Formula; Symmetry; Method; Absorption of a small sphere in water (400 to 700 nm) [μm²/μm³]; Absorption of a small sphere in water (700 to 1350 nm) [μm²/μm³]
Ni12Sn3Sb; P4/mmm; r²SCAN; 21; 2.8
cubic InLi2Rh; F-43m, No. 216; r²SCAN; 28; 4.7
BaMgSn2; Pnma; r²SCAN; 11; 3.5
Ni2IrB; Cmcm; r²SCAN; 17; 3.6
monoclinic Ge5La5Si2; C2/m, No. 12; r²SCAN; 15; 5.3
hexagonal Ge2PtZr6; P-62m, No. 189; r²SCAN; 15; 4.7
LiIrAl2; Fm-3m; r²SCAN; 31; 2.7
tau-boride B6Ni21Ta2; -; r²SCAN; 14; 5.0